formula  system  theory  remark  result
Na and Y co-doped wurtzite ZnO (16.7% and 16.7% of cation sites, respectively)  stress-free, one quasi-random Zn32Na8Y8O48 cell, single domain  r2SCAN+rVV10  not checked against measurements  stiffness coefficient C11 127 GPa; stiffness coefficient C12 86 GPa; stiffness coefficient C13 73 GPa; stiffness coefficient C33 133 GPa; stiffness coefficient C44 32 GPa
wurtzite ZnO:Sc with 12.5% cation-site substitution and 6.25% of cation sites vacant for charge compensation  stress-free, one quasi-random Zn39Sc6O48 cell, single domain  PBEsol  not checked against measurements  stiffness coefficient C11 169 GPa; stiffness coefficient C12 105 GPa; stiffness coefficient C13 88 GPa; stiffness coefficient C33 146 GPa; stiffness coefficient C44 34 GPa
polar o-ZrO2 with 6.25% of the cations replaced by Sn  (001) film at 0% biaxial strain, one quasi-random Zr30Sn2O64 cell, single domain, axis 1 the long one and 3 along the polarization as counted from fluorite  r²SCAN  not checked against measurements  stiffness coefficient C11 291 GPa; stiffness coefficient C22 374 GPa; stiffness coefficient C33 366 GPa; stiffness coefficient C23 114 GPa; stiffness coefficient C13 70 GPa; stiffness coefficient C12 107 GPa
Ca and Sn co-doped wurtzite GaN (4.17% and 4.17% of cation sites, respectively)  stress-free, one quasi-random Ga44Ca2Sn2N48 cell, single domain  LDA  not checked against measurements  stiffness coefficient C11 337 GPa; stiffness coefficient C12 134 GPa; stiffness coefficient C13 104 GPa; stiffness coefficient C33 364 GPa; stiffness coefficient C44 87 GPa
Pca2₁ ZrO2 with Si on 3.12% and Ce on 3.12% of the cation sites  stress-free, one quasi-random Zr30SiCeO64 cell, single domain, axis 1 the long one and 3 along the polarization as counted from fluorite  r²SCAN  not checked against measurements  stiffness coefficient C11 301 GPa; stiffness coefficient C22 366 GPa; stiffness coefficient C33 373 GPa; stiffness coefficient C23 125 GPa; stiffness coefficient C13 93 GPa; stiffness coefficient C12 115 GPa
polar orthorhombic (Pca21) ZrO2 with Sc on 6.25% of the cation sites and Cl on 3.12% of the anion sites  stress-free, one quasi-random Zr30Sc2O62Cl2 cell, single domain, axis 1 the long one and 3 along the polarization as counted from fluorite  PBEsol  not checked against measurements  stiffness coefficient C11 348 GPa; stiffness coefficient C22 350 GPa; stiffness coefficient C33 334 GPa; stiffness coefficient C23 114 GPa; stiffness coefficient C13 98 GPa; stiffness coefficient C12 137 GPa
polar orthorhombic (Pca21) HfO2 with V on 12.5% of the cation sites and N on 6.25% of the anion sites  stress-free, one quasi-random Hf28V4O60N4 cell, single domain, axis 1 the long one and 3 along the polarization as counted from fluorite  r²SCAN  not checked against measurements  stiffness coefficient C11 236 GPa; stiffness coefficient C22 383 GPa; stiffness coefficient C33 356 GPa; stiffness coefficient C23 133 GPa; stiffness coefficient C13 57 GPa; stiffness coefficient C12 115 GPa
Pca2₁ ZrO2 with La on 12.5% and W on 6.25% of the cation sites  stress-free, one quasi-random Zr26La4W2O64 cell, single domain, axis 1 the long one and 3 along the polarization as counted from fluorite  PBEsol  not checked against measurements  stiffness coefficient C11 274 GPa; stiffness coefficient C22 315 GPa; stiffness coefficient C33 322 GPa; stiffness coefficient C23 124 GPa; stiffness coefficient C13 97 GPa; stiffness coefficient C12 116 GPa
Pca2₁ Hf0.5Zr0.5O2 with Al on 3.12% and P on 3.12% of the cation sites  stress-free, one quasi-random Hf15Zr15AlPO64 cell, single domain, axis 1 the long one and 3 along the polarization as counted from fluorite  r2SCAN+rVV10  not checked against measurements  stiffness coefficient C11 322 GPa; stiffness coefficient C22 377 GPa; stiffness coefficient C33 386 GPa; stiffness coefficient C23 130 GPa; stiffness coefficient C13 106 GPa; stiffness coefficient C12 125 GPa
polar orthorhombic (Pca21) HfO2 with Se on 6.25% of the anion sites  stress-free, Hf32O60Se4 cell, single domain, axis 1 the long one and 3 along the polarization as counted from fluorite  PBEsol  not checked against measurements  stiffness coefficient C11 328 GPa; stiffness coefficient C22 295 GPa; stiffness coefficient C33 308 GPa; stiffness coefficient C23 130 GPa; stiffness coefficient C13 109 GPa; stiffness coefficient C12 183 GPa
ferroelectric orthorhombic HfO2 (space group Pca21) with 3.12% of the anion sites occupied by S  stress-free, Hf32O62S2 cell, single domain, axis 1 the long one and 3 along the polarization as counted from fluorite  LDA  not checked against measurements  stiffness coefficient C11 417 GPa; stiffness coefficient C22 385 GPa; stiffness coefficient C33 365 GPa; stiffness coefficient C23 137 GPa; stiffness coefficient C13 130 GPa; stiffness coefficient C12 180 GPa
Ca and Zr co-doped wurtzite GaN (16.7% and 16.7% of cation sites, respectively)  (0001) film at -2% biaxial strain, one quasi-random Ga32Ca8Zr8N48 cell, single domain  LDA  not checked against measurements  stiffness coefficient C11 250 GPa; stiffness coefficient C12 135 GPa; stiffness coefficient C13 125 GPa; stiffness coefficient C33 260 GPa; stiffness coefficient C44 52 GPa